First-principles data

α-cristobalite SiO2(101) surface with 4.9 single silanol groups/nm², reaction O-Ta(NMe2)4* → O-Ta(NMe2)2(NMeCH2)* + HNMe2 (hydrogen transfer between ligands; following O-H* + Ta(NMe2)5 → O-Ta(NMe2)4* + HNMe2; the grafted Ta is bonded to one O of the surface), 1.63 nm² cell by r²SCAN+rVV10 → vacuum-referenced highest occupied level of the reacted slab once any volatile product has desorbed -5.31 eV, post-reaction slab LUMO (vs. vacuum, any volatile product removed) -1.12 eV, change in outward dipole moment per cell from the pre-reaction to the post-reaction surface (any gaseous product removed) -0.17 e Å